MnFe [Pm3̄m] by SevenNet-l3i5 (machine-learned potential) -> atomic volume 11.1 Å³ per atom